Simulation summary

r²SCAN+SOC gives Ge5Sb3 (Pm-3m) (remark: doubtful) an electronic density of states near the Fermi level (within about 0.4 eV) of 0.465 states/eV per atom.

MACE-MPA-0 (machine-learned potential) gives tetragonal Mn2TaTi3 (P4/mmm, tetragonal) a bulk modulus K of 165 GPa.

TPSS gives LaScCu2Ni2 (P-3m1) an electronic density of states near the Fermi level (within about 0.4 eV) of 0.646 states/eV per atom.

DFT-r2SCAN predicts that the hexagonal Cr3N(11-20) surface (P6322, hexagonal) (film 11.5 angstroms in thickness) has a calculated E_g of 0.00 eV.

DFT-HSE06 predicts that RbBS3 (P21/c) has a heat of formation of -0.80 eV atom⁻¹.

HSEsol gives the hexagonal BiAu(10-10) surface (P63/mmc, hexagonal) (film 4.0 angstroms in thickness) an electronic density of states near the Fermi level (within about 0.2 eV) of 0.215 states/eV per atom.

OFR2 gives a tellurium-on-tantalum substitution (TeTa) in monoclinic TaGdO4 (P2/c, monoclinic) (sublattice concentration 1/4) a total magnetization of the cell of 27 Bohr magnetons and a highest spin magnetic moment among all atomic sites of 6.643 Bohr magnetons.

r²SCAN+D3(BJ)-ATM gives Cd substituting for In (site 2 of 6) in In6Se5S (P3m1) (1 in 18) (remark: doubtful) a total magnetization of the cell of 0.250 Bohr magnetons and a highest spin magnetic moment among all atomic sites of 0.026 Bohr magnetons.

DD-r²SCANH predicts that CsCl-type KF has a calculated largest spacing between adjacent energy levels near the Fermi level of 12.03 eV and a calculated energy gap between occupied and unoccupied states of 12.03 eV. Experimentally, KF (rocksalt, Fm-3m) has a band gap of 10.7 eV.

HSE12s predicts that N substituting for P (site 3 of 3) in Ga8P7As (R3) (1 in 14) has a calculated largest spacing between adjacent energy levels near the Fermi level of 0.670 eV and a calculated energy gap between occupied and unoccupied states of 0.670 eV.

DFT-PBEsol gives an oxygen-on-nitrogen substitution (ON) (site 6 of 6) in rhombohedral HfTi6CN6 (R3m, rhombohedral) (4.17% O doping) an electronic density of states near the Fermi level (within about 0.4 eV) of 0.376 states/eV per atom.

DFT-PBEsol gives CaYPS (R3m) a C44 of 56.15 GPa, a VRH Poisson's ratio of 0.218, an isotropic aggregate V_P of 6.205 km s⁻¹, a transverse acoustic velocity v_T in polycrystalline form of 3.724 km s⁻¹ and a Debye temperature from elastic wave velocities of 434.6 K.